Q: What does r2SCAN+U give for CrV(P2O7)2 (No. 1)?
A: The N_v at room temperature is 1.6e+20 cm⁻³, the separation of the two highest valence bands in the VBM spin channel is 0.23 eV and the depth of the opposite-spin valence-band top below the VBM is 0.97 eV.

Task: estimate the r2SCAN+rVV10 result for Np2O2IBr (P4mm).
Answer: N_v at room temperature 2.8e+20 cm⁻³, separation of the two highest valence bands in the VBM spin channel 0.00 eV and depth of the opposite-spin valence-band top below the VBM 2.68 eV